Calculated properties

[r2SCAN meta-GGA] cubic TiC(210) surface in Fm-3m, 15.5 Å slab model cleaved along a stepped path, 4.33 Å by 9.68 Å cell, C atom 0.77 Å deeper than the atom nearest the vacuum on one side (remark: may depend on the slab's thickness): Bader charge = -0.80 e, shortest C-C distance = 1.369 Å
[r2SCAN meta-GGA] cubic Ge(100) surface in Fd-3m, slab thickness 19.9 Å, interlayer spacing at the cut 1.42 Å, reconstruction cell 8.03 Å × 8.03 Å, Ge at a depth of 1.61 Å from the outermost atom: Bader charge = -0.06 e, shortest Ge-Ge distance = 2.446 Å
[r2SCAN meta-GGA] hexagonal Re(10-11) surface in P63/mmc, 16.8 Å slab, cut between atomic planes 1.75 Å apart, reconstructed in a cell of 5.24 × 5.51 Å at 105°, for the outermost Re atom (remark: in r2SCAN the structure is unstable, or nearly so, even before it's strained): Bader charge = -0.10 e, shortest Re-Re distance = 2.547 Å
[r2SCAN meta-GGA] cubic ZnTe(100) surface in F-43m, outermost Zn atom of a stepped slab, thickness 18.3 Å, in-plane cell 6.12 Å × 6.12 Å (remark: the clean faces are a reconstruction, which may need heat to form; may depend on the slab's thickness): Bader charge = 0.48 e, shortest Zn-Te distance = 2.438 Å
[r2SCAN meta-GGA] orthorhombic PtSi(001) surface in Pnma, MnP-type structure, axes b < a < c, 17.9 Å slab, cut between atomic planes 0.98 Å apart, with Si outermost on both sides, reconstructed in a cell of 5.61 × 7.22 Å, on one of the slab's two faces, for the Pt atom 1.41 Å below the outermost atom (remark: in r2SCAN the structure is unstable, or nearly so, even before it's strained): Bader charge = -1.01 e, shortest Pt-Si distance = 2.401 Å
[r2SCAN meta-GGA] LiF in Fm-3m, (111) surface, 16.1 Å slab, with a stepped cut in a cell of 5.64 × 5.64 Å at 60°, on one of the slab's two faces, for the Li atom 2.04 Å below the outermost atom (remark: a lower structure may be missing; may depend on the slab's thickness): Bader charge = 0.91 e, shortest Li-F distance = 1.908 Å
[r2SCAN meta-GGA] cubic HfC(111) surface in Fm-3m, one face of a slab cut with steps, 16.1 Å thick, lateral cell 6.56 by 6.56 Å, included angle 60°, C lying 0.21 Å under that face's outermost atom (remark: r2SCAN probably overstates the clean faces' magnetism; may depend on the slab's thickness): Bader charge = -0.41 e, shortest C-C distance = 1.304 Å, atomic magnetic moment = 0.02 μB
[r2SCAN meta-GGA] cubic NaCl(210) surface in Fm-3m, 16.3 Å thick slab, stepped cleavage, 5.60 × 12.52 Å surface cell, Cl atom 1.24 Å below the topmost atom: Bader charge = -0.88 e, shortest Cl-Na distance = 2.684 Å
[r2SCAN meta-GGA] hexagonal MoC(10-10) surface in P-6m2, WC prototype, 17.7 Å slab, stepped termination, in-plane cell 5.64 × 5.82 Å, on one of the two slab faces, C atom lying 2.32 Å below the outermost atom: Bader charge = -1.32 e, shortest C-Mo distance = 2.181 Å
[r2SCAN meta-GGA] orthorhombic HfO2(100) surface in Pca21, polar orthorhombic structure, axes b < c < a, 15.7 Å slab, cut between atomic planes 0.17 Å apart, with O outermost on both sides, reconstructed in a cell of 7.13 × 7.13 Å, on one of the slab's two faces, for the O atom 0.01 Å below the outermost atom (remark: may depend on the slab's thickness; not fully relaxed): Bader charge = -1.27 e, shortest O-Hf distance = 1.988 Å
[r2SCAN meta-GGA] IrAl3 in P63/mmc, (0001) surface, Na3As-type structure, 15.5 Å slab, with a stepped cut in a cell of 8.53 × 8.53 Å at 60°, on one of the slab's two faces, for the Al atom 1.38 Å below the outermost atom (remark: r2SCAN probably overstates the clean faces' magnetism; may depend on the slab's thickness): Bader charge = 1.42 e, shortest Al-Al distance = 2.503 Å
[r2SCAN meta-GGA] orthorhombic NiSi(100) surface in Pnma, MnP-type structure, axes b < a < c, 15.3 Å slab, with a stepped cut in a cell of 6.49 × 6.49 Å at 118°, on one of the slab's two faces, for the Ni atom 0.43 Å below the outermost atom (remark: may depend on the slab's thickness): Bader charge = -0.31 e, shortest Ni-Si distance = 2.246 Å